[r2SCAN+rVV10] monoclinic ZrO2, space group P21/c, with Mg on 6.25% and Ta on 12.5% of cation sites, relaxed lattice parameters and positions (zero stress), one Zr26Ta4Mg2O64 SQS, no configurational averaging: mean net Bader charge of Ta = 3.02 e, mean net Bader charge of Zr = 2.68 e, mean net Bader charge of Mg = 1.78 e, mean net Bader charge of O = -1.33 e
[r2SCAN+rVV10] monoclinic (P21/c) Hf0.5Zr0.5O2 with Ta on 12.5% of cation sites and N on 6.25% of anion sites, relaxed lattice parameters and positions (zero stress), one Hf14Zr14Ta4O60N4 SQS, no configurational averaging: mean net Bader charge of Ta = 2.93 e, mean net Bader charge of Hf = 2.71 e, mean net Bader charge of Zr = 2.67 e, mean net Bader charge of O = -1.34 e, mean net Bader charge of N = -1.65 e
[r2SCAN+rVV10] t-phase Hf0.5Zr0.5O2 (space group P42/nmc) with 6.25 cation% Ca and 12.5 cation% Ta, relaxed lattice parameters and positions (zero stress), one Hf13Zr13Ta4Ca2O64 SQS, no configurational averaging (remark: the tetragonal cell is distorted, and is tetragonal only on average): mean net Bader charge of Ta = 3.02 e, mean net Bader charge of Hf = 2.73 e, mean net Bader charge of Zr = 2.69 e, mean net Bader charge of Ca = 1.60 e, mean net Bader charge of O = -1.34 e